optB86b-vdW run on ordered PbSe0.5Te0.25S0.25 (Cm, No. 8) (remark: doubtful: it includes the strain energy of another functional's geometry) finished: excess enthalpy over a mechanical mixture of C2/m Pb2SeTe and C2/m Pb2SeS = 6.291 meV atom⁻¹